| crystal | symmetry | case | lab value | method | remark | theoretical VBM–CBM gap [eV] |
|---|---|---|---|---|---|---|
| hexagonal lanthanum(III) oxide | P-3m1, #164 | - | band gap = 6.0 eV (indirect, approximate) | GW (G₀W₀@PBE) | - | 5.39 |
| rhombohedral InAlPAs | R3m, #160 | under biaxial strain of -2% in the (10-10) plane | - | DFT-LDA | - | 0.76 |
| tetragonal Al5GaN6 | P4/mmm, #123 | in the Al5InN6 lattice | - | MS2 | - | 2.42 |
| trigonal ZrSi2C3 | P3m1, #156 | in the TiSi2C3 lattice | - | GGA-PBE | - | 0.66 |
| orthorhombic SnSi4C5 | Imm2, #44 | - | - | rSCAN | - | 1.24 |
| tetragonal Cu2GaAlSe4 | I-4, #82 | - | CuAl0.5Ga0.5Se2 (alloy): band gap = 2.21 eV (single crystal, 10 K, from A exciton series, wavelength-modulated reflectivity) | LAK | - | 1.14 |
| trigonal SnGe6C | P3m1, #156 | +3% [0001] uniaxial strain | - | DFT-LDA | - | 0.00 |
| trigonal InGa2P3 | P3m1, #156 | - | - | HSE06@PBE | - | 1.82 |
| cubic CaGa5 | F-43m, #216 | - | - | PW91 | - | 0.00 |
| ScAl2GaO6 | R3 | +2.25% shear strain between [1-100] and [0001] | - | r2SCAN meta-GGA | - | 5.22 |
| ZrTi5N4O6 | Cm | - | - | GGA-PBEsol | - | 1.58 |
| Be2Ir4GaAl | R-3m | +1.6% biaxial strain in the (0001) plane | - | DFT-LDA | - | 0.00 |
| rhombohedral PtNi5Al2 | R-3m, #166 | - | - | WC | - | 0.00 |
| cubic AlB3Sb4 | P-43m, #215 | +4.5% [001]/[110] shear strain | - | B3PW91 | doubtful: the step to a band edge, which was taken from another method's bands, may not hold here | 0.63 |
| ZnO | - | sheet | - | HSE06@PBE | - | 2.72 |
| orthorhombic In2AlSb3 | C2221, #20 | - | - | GGA-PBEsol | - | 0.23 |